First-principles data

Crystal & Symmetry & Method & Result \\
\hline
Ag$_{2}$NaK$_{3}$Sb$_{2}$ & Pm, no. 6 & r2SCAN+rVV10 & hole mass 7° off the c-axis 1.1 m0; hole eff. mass (b direction) 1.6 m0; valence-band hole effective mass at an angle of 7° to the reciprocal axis a* 2.8 m0 \\
C$_{8}$H$_{2}$Ni$_{2}$O$_{6}$ & R$\bar{3}$, no. 148 & r2SCAN+rVV10 & hole effective mass in the ab plane 36 m0 \\